Formula & Symmetry & Case & Method & Remark & Surface energy [J/m²] \\
\hline
cubic LiI (lithium iodide) & #225 & (001) surface plane, film thickness 14.8 Å & LAK & doubtful: it includes the strain energy of another functional's geometry & 0.09 \\